First-principles data

crystal & space group & case & theory & density of states N(E) averaged over approximately E$_F$ ± 0.2 eV [states/eV per atom] \\
\hline
IrCo$_2$RuSi$_4$ & Pmmm & at 15 GPa & optB88-vdW & 0.429 \\
Ru$_4$Ni$_5$Pt & Amm2 & - & HSE06 & 0.799 \\